First-principles data

At the rev-vdW-DF2 level, the band of the bend of OH bonded to Hf and Si (one mode per cell) at the reacting site after the step Ge-O-H* + HfCl4 → Ge-O-HfCl3* + HCl (earlier: GeCl4 binds at O-H and loses Cl as HCl, then H2O replaces the grafted group's Cl with OH, releasing HCl (three times)) on α-cristobalite SiO₂(101) surface with 4.9 single silanol groups per nm² (cell area 1.6 nm²) (remark: such values missed their lab check in r2SCAN+rVV10; the product may have lower forms) shows a harmonic wavenumber of 1243 cm-1.
At the PBEsol level, the band of the bend of OH bonded to Ga and In (the highest in wavenumber of 4 such; one mode per cell) at the reacting site before the step O-H* + O-WF5* → (O)2WF4* + HF (earlier: WF6 binds at O-H and loses F as HF) on amorphous InGaZnO₄ surface model (OH coverage = 6.9 nm⁻²) (cell area 1.2 nm²) (remark: such values missed their lab check in r2SCAN+rVV10; one small patch, and a learned potential made the glass) shows a harmonic wavenumber of 1127 cm-1.
According to r2SCAN+rVV10, the band of the antisymmetric Si-N stretch of NH bonded to two Si (the higher in wavenumber of 2 such; one mode per cell) at the reacting site after the step N-H* + Si(nPr)Cl3 → N-Si(nPr)Cl2* + HCl on β-Si3N4(0001) with 6.0 NH2 and 6.0 NH per nm² (1.5 nm² cell) (remark: such values missed their lab check in r2SCAN+rVV10; the product may have lower forms) has a harmonic wavenumber of 1024 cm-1.
At the PBEsol level, the band of the Si-H stretch of SiH bonded to two Si and Sn (one mode per cell) at the reacting site before the step H* + H* → H2(g) (at neighbouring atoms of two dimers in one row (Si-H and Sn-H)) on H-covered Si(001)-2×1 (2.4 nm² cell) shows a harmonic wavenumber of 2099 cm-1.